DFT results

tetragonal NiTiGe (P4/nmm), neutral Ti$_{Ni}$, calculated in a cell of 24 atoms / r2SCAN+rVV10 / DOS within ~0.4 eV of E$_{F}$ 0.600 states/eV per atom
orthorhombic MoW$_{2}$Ta$_{3}$ (Cmmm), Ag$_{Mo}$, x_Ag = 25% / r2SCAN+SOC / DOS within ~0.4 eV of E$_{F}$ 0.644 states/eV per atom
monoclinic RhIrMn$_{3}$Se$_{8}$ (Cm) / r2SCAN+rVV10 (remark: not the ground state) / DOS within ~0.4 eV of E$_{F}$ 0.292 states/eV per atom / spin polarisation in the vicinity of the Fermi level 48.28 % / largest on-site spin moment 4.469 μB
VFePtPd (I-4m2), neutral Fe-on-Pd antisite, 32-atom cell / PBEsol (remark: doubtful) / DOS within ~0.4 eV of E$_{F}$ 0.921 states/eV per atom / spin polarisation in the vicinity of the Fermi level -54.60 % / net μ$_{spin}$ per cell 13.99 μB / largest on-site spin moment 2.548 μB
Nb2TiC3 (C2/m) / SCAN+rVV10 / DOS within ~0.4 eV of E$_{F}$ 0.319 states/eV per atom
monoclinic Ni$_{5}$S$_{8}$ (C2/m) / HSE12s / DOS within ~0.4 eV of E$_{F}$ 0.224 states/eV per atom
tetragonal InBi (indium bismuthide) (P4/nmm) / AM05 / DOS within ~0.4 eV of E$_{F}$ 0.357 states/eV per atom
monoclinic Al$_{6}$CuNi$_{2}$Pt$_{3}$ (P2/m) / r²SCAN / DOS within ~0.4 eV of E$_{F}$ 0.328 states/eV per atom
cubic SnIn$_{3}$ (Pm$\bar{3}$m) / LDA (remark: doubtful) / DOS within ~0.4 eV of E$_{F}$ 0.533 states/eV per atom
tetragonal ZnPd$_{3}$Y$_{2}$Si$_{4}$ (P$\bar{4}$m2) / HSE06 / DOS within ~0.4 eV of E$_{F}$ 0.274 states/eV per atom
YCo2Zn10 (C2/m), neutral Zn vacancy (14-fold site), 26-atom cell / HSE06 / DOS within ~0.4 eV of E$_{F}$ 0.310 states/eV per atom / spin polarisation in the vicinity of the Fermi level -1.96 % / net μ$_{spin}$ per cell 7.069 μB / largest on-site spin moment 1.901 μB
tetragonal Ga$_{2}$MoTi$_{3}$ (P4/mmm) / LDA / DOS within ~0.4 eV of E$_{F}$ 0.728 states/eV per atom